r2SCAN+rVV10//rev-vdW-DF2 run on reaction Ti(CH3CH(CH3)O)4* → Ti(CH3CH(CH3)O)3(CH3C(CH3)O)* + H* on Si-terminated C54-TiSi2(111) precovered with 4.4 I per nm², slab cell with a surface area of 1.82 nm² (remark: the same calculation in rev-vdW-DF2 missed its lab check on clean surfaces' barriers; it binds differently on the clean surface) finished: energy of the transition state less that on the clean surface, both relative to the gas = 1.55 eV
rev-vdW-DF2 run on the reaction Mo(C6H6)2* → Mo(cyclo[CCHCHCHCHCH])(C6H6)* + H* on Mo(321) precovered with 10.8 NH per nm², 1.67 nm² cell (remark: this method missed its lab check on clean surfaces' barriers; the clean surface was searched harder than the layer; it binds differently on the clean surface) finished: energy of the transition state less that on the clean surface, both relative to the gas = 5.01 eV
rev-vdW-DF2 run on formation of RhCl2* and Cl* from RhCl3* on the Al/Rh-terminated RhAl(110) slab with H preadsorbed at an areal density of 11.9 nm⁻², slab cell with a surface area of 1.01 nm² (remark: this method missed its lab check on clean surfaces' barriers) finished: energy of the transition state less that on the clean surface, both relative to the gas = 0.54 eV
r2SCAN+rVV10//rev-vdW-DF2 run on HCOOH* dissociation to HCOO* + H* on F/Rh(111) with 9.9 F atoms/nm², slab cell with a surface area of 1.01 nm² (remark: the same calculation in rev-vdW-DF2 missed its lab check on clean surfaces' barriers; the barrier may be too high, as the path starts above the reactants' lowest state; the slab's lower magnetic state isn't used; the clean surface's value is doubtful) finished: energy of the transition state less that on the clean surface, both relative to the gas = 0.29 eV